hexagonal NiS / r2SCAN meta-GGA / formation enthalpy: -0.49 eV/atom [experiment: formation enthalpy -92.8 kJ/mol (NiAs type, 298 K)]
orthorhombic Zr₃InN in Cmcm / r2SCAN meta-GGA / rigidity modulus: 79 GPa / modulus of elasticity in tension: 197 GPa